Calculated properties

- Al1 Ni1 Sc2 (space group Pmm2), neutral V_Ni, 32-atom cell, from the pure elements: HSE06 (remark: doubtful: it includes the strain energy of another functional's geometry) E_form 1.55 eV
- KMgH9C2O10 (space group P-1), neutral O interstitial, 46-atom cell, from the pure elements: SevenNet-l3i5 (machine-learned potential) E_form 2.91 eV
- B1 Se1 Ta1 (space group R-3m), neutral V_Ta, 24-atom cell, from the pure elements: optB88-vdW (remark: doubtful: it includes the strain energy of another functional's geometry) E_form 4.25 eV
- CsSc3Cu2Te6 (space group C2/m), neutral Te vacancy (next to 4 Sc), 36-atom cell, from the pure elements: r2SCAN+D3(BJ)-ATM (remark: doubtful) E_form 3.74 eV